Within rev-vdW-DF2, N2H4 adsorbed on Ir(211) precovered with 9.1 NH per nm² (1.09 nm² cell) is found to have a net Bader charge on the adsorbate of 0.21 e, a work function change on adsorption of 0.04 eV and a highest harmonic wavenumber of the adsorbate of 3368 cm-1.
CHF3 on clean Ni(111) (coverage 1.20 per nm², intact) was studied in r²SCAN+rVV10, where its net Bader charge on the adsorbate equals -0.05 e, its work function change on adsorption equals 0.09 eV and its magnitude of the adsorbate's Hirshfeld spin moment equals 0.00 μB.